{"formula": "MgH6Cu3O6Cl2", "sg": "P-3m1", "xc": "DFT-r2SCAN", "largest spin moment on one atom [μB]": 0.700}
{"formula": "johannsenite (MnCaSi₂O₆)", "xc": "optPBE-vdW", "remark": "not the ground state", "largest spin moment on one atom [μB]": 4.487}
{"formula": "triclinic NiTeO₂", "sg": "P1, no. 1", "xc": "DFT-r2SCAN", "largest spin moment on one atom [μB]": 1.400}
{"formula": "trigonal NiBa₃Ge₂O₈", "sg": "P3̄m1, no. 164", "xc": "SOGGA", "largest spin moment on one atom [μB]": 1.586}
{"formula": "rhombohedral RuGd₇I₁₂", "sg": "R3̄, no. 148", "xc": "DFT-r2SCAN", "largest spin moment on one atom [μB]": 7.314}
{"formula": "β-CrRbCl₃(110) surface", "case": "12.0 Å film", "xc": "r2SCAN+rVV10", "remark": "not the ground state", "largest spin moment on one atom [μB]": 3.586}
{"formula": "rhombohedral sodium gadolinium sulfide", "sg": "R3̄m, no. 166", "xc": "mBEEF", "largest spin moment on one atom [μB]": 6.839}
{"formula": "orthorhombic TiMnInS₃", "sg": "Cmcm, no. 63", "case": "neutral In interstitial (Inᵢ), 36-atom cell", "xc": "DFT-HSE06", "remark": "not the ground state; doubtful", "largest spin moment on one atom [μB]": 3.903}
{"formula": "orthorhombic europium dihydride(001) surface", "sg": "Pnma, no. 62", "case": "13.8 Å film", "xc": "DFT-r2SCAN", "largest spin moment on one atom [μB]": 6.557}
{"formula": "DySI", "sg": "Pmmn", "case": "sheet, 1 layer", "xc": "HSE06+D3(BJ)", "remark": "not the ground state", "largest spin moment on one atom [μB]": 4.929}
{"formula": "NpSbTe", "sg": "P4/nmm", "xc": "HISS", "largest spin moment on one atom [μB]": 3.813}
{"formula": "perovskite gadolinium manganite", "xc": "DFT-HSE06", "remark": "not the ground state", "largest spin moment on one atom [μB]": 6.942}
{"formula": "monoclinic H₂V₂O₅(100) surface", "sg": "C2/m, no. 12", "case": "6.0 Å film", "xc": "DFT-r2SCAN", "largest spin moment on one atom [μB]": 0.849}
{"formula": "rhombohedral rubidium hexafluororuthenate(V)", "sg": "R3̄m, no. 166", "case": "(112̄0) surface plane, 3.9 Å film", "xc": "DFT-HSE06", "largest spin moment on one atom [μB]": 1.897}
{"formula": "orthorhombic Cs₅HBr₄", "sg": "Fmmm, no. 69", "case": "Se atom occupying a Br lattice site (Se_Br) (site 2 of 2), 1 in 12", "xc": "DFT-HSE06", "largest spin moment on one atom [μB]": 0.743}
{"formula": "Cs5F4Cl", "sg": "C2/m", "case": "neutral H interstitial, 30-atom cell", "xc": "r2SCAN0", "largest spin moment on one atom [μB]": 0.027}
{"formula": "Rb2KMnF6", "sg": "I4/m", "xc": "WC", "largest spin moment on one atom [μB]": 3.619}
{"formula": "Cs2Ni3S4", "sg": "Fmmm", "case": "(110) surface, 10.1 Å film", "xc": "DFT-PBEsol", "largest spin moment on one atom [μB]": 0.498}
{"formula": "antifluorite dipotassium hexabromorhenate", "sg": "Fm3̄m, no. 225", "xc": "DFT (LDA)", "remark": "not the ground state", "largest spin moment on one atom [μB]": 2.045}
{"formula": "Cu2CoCrO4", "sg": "C2/m", "xc": "optB88-vdW", "largest spin moment on one atom [μB]": 2.607}
{"formula": "tetragonal dilithium peroxide", "sg": "P4₂/mnm, no. 136", "case": "neutral H interstitial (Hᵢ), 32-atom cell", "xc": "r2SCAN+D3(BJ)", "largest spin moment on one atom [μB]": 0.151}
{"formula": "cubic Ga₁₂FeY₄", "sg": "Im3̄m, no. 229", "xc": "DFT-r2SCAN", "largest spin moment on one atom [μB]": 2.417}
{"formula": "Sr4IrO6", "sg": "R-3c", "xc": "DFT (LDA)", "largest spin moment on one atom [μB]": 0.544}
{"formula": "rhombohedral PtCoF₆", "sg": "R3̄, no. 148", "xc": "PBEsol+SOC", "largest spin moment on one atom [μB]": 2.637, "largest orbital moment on one atom, in size [μB]": 0.105}